Computed values

gas-phase ion-pair formation e⁻ + ZrCl3(OtBu) → ZrCl2(OtBu)⁺ + Cl⁻ + e⁻
functional: B2GP-PLYP-D3(BJ)//ωB97X-D3(BJ)
remark: not checked against measurements
thermochemical threshold energy at 0 K: 8.44 eV

gas-phase dissociative ionization e⁻ + iBu → iPr + CH2⁺ + 2 e⁻, parent molecule: isobutyl radical
functional: ωB97M-V//ωB97X-D3(BJ)
remark: not checked against measurements
thermochemical threshold energy at 0 K: 14.37 eV

gas-phase dissociative electron attachment e⁻ + TiCl(NMe2) → TiCl⁻ + NMe2
functional: ωB97M-V//ωB97X-D3(BJ)
remark: not checked against measurements
thermochemical threshold energy at 0 K: 2.33 eV

gas-phase ion-pair dissociation e⁻ + SnF2(NH2) → SnF(NH2)⁺ + F⁻ + e⁻
functional: B2GP-PLYP-D3(BJ)//ωB97X-D3(BJ)
remark: not checked against measurements
thermochemical threshold energy at 0 K: 8.52 eV